the reaction Al(CH3)3F* → Al(CH3)3* + F* on Al/Ir-terminated IrAl(110) by rev-vdW-DF2 => Al-F distance in the transition state (breaking bond) 5.25 Å, magnitude of the transition state's imaginary frequency (rigid slab) 79 cm-1, net Bader charge on the adsorbate in the transition state 0.01 e, zero-point correction to the forward barrier -0.03 eV
the reaction Al(CH3CH(CH2)CH3)F2* → Al(CH3CH(CH2)CH3)F* + F* on Al/Rh-terminated RhAl(110) by rev-vdW-DF2 => Al-F distance in the transition state (breaking bond) 3.29 Å, magnitude of the transition state's imaginary frequency (rigid slab) 42 cm-1, net Bader charge on the adsorbate in the transition state -0.53 e, zero-point correction to the forward barrier -0.03 eV
dissociation of adsorbed Al(N(CH₃)₂)F₂ into adsorbed Al(N(CH₃)₂)F and F on Al/Ni-terminated NiAl(110) by rev-vdW-DF2 => Al-F distance in the transition state (breaking bond) 2.59 Å, magnitude of the transition state's imaginary frequency (rigid slab) 89 cm-1, net Bader charge on the adsorbate in the transition state -0.60 e, zero-point correction to the forward barrier -0.03 eV
dissociation of adsorbed AlF₃ into AlF₂* and F* on Al-terminated Al₃Ti(110) by rev-vdW-DF2 => Al-F distance in the transition state (breaking bond) 3.01 Å, magnitude of the transition state's imaginary frequency (rigid slab) 128 cm-1, net Bader charge on the adsorbate in the transition state -1.56 e, zero-point correction to the forward barrier -0.03 eV
AlClF_ad → AlCl_ad + F_ad on Al-terminated γ-TiAl (110) by rev-vdW-DF2 => Al-F distance in the transition state (breaking bond) 3.37 Å, magnitude of the transition state's imaginary frequency (rigid slab) 100 cm-1, net Bader charge on the adsorbate in the transition state -1.26 e, zero-point correction to the forward barrier -0.02 eV
formation of Al(CH₃CH(CH₂)CH₃)* and F* from Al(CH₃CH(CH₂)CH₃)F* on the Al-terminated (110) facet of Al₃Ta by rev-vdW-DF2 => Al-F distance in the transition state (breaking bond) 2.51 Å, magnitude of the transition state's imaginary frequency (rigid slab) 95 cm-1, net Bader charge on the adsorbate in the transition state -0.57 e, zero-point correction to the forward barrier -0.01 eV
the reaction AlF* → Al* + F* on Mo(110) by rev-vdW-DF2 => Al-F distance in the transition state (breaking bond) 2.32 Å, magnitude of the transition state's imaginary frequency (rigid slab) 185 cm-1, net Bader charge on the adsorbate in the transition state -0.23 e, zero-point correction to the forward barrier -0.03 eV
AlF₂* dissociation to AlF* + F* at the (0001) surface of ruthenium by rev-vdW-DF2 => Al-F distance in the transition state (breaking bond) 2.66 Å, magnitude of the transition state's imaginary frequency (rigid slab) 129 cm-1, net Bader charge on the adsorbate in the transition state 0.25 e, zero-point correction to the forward barrier -0.03 eV
AlHF₂* dissociation to AlHF* + F* at the (111) surface of iridium by rev-vdW-DF2 (remark: the barrier may be too low, as DFT didn't follow the whole path; the barrier may be far too high, as the path may not begin at the reactant's lowest pose) => Al-F distance in the transition state (breaking bond) 2.92 Å, magnitude of the transition state's imaginary frequency (rigid slab) 96 cm-1, net Bader charge on the adsorbate in the transition state 0.14 e, zero-point correction to the forward barrier -0.04 eV
the reaction Al(CH3)2ClF* → Al(CH3)2Cl* + F* on Al-terminated RuAl(100) by rev-vdW-DF2 => Al-F distance in the transition state (breaking bond) 3.17 Å, magnitude of the transition state's imaginary frequency (rigid slab) 81 cm-1, net Bader charge on the adsorbate in the transition state -1.27 e, zero-point correction to the forward barrier -0.01 eV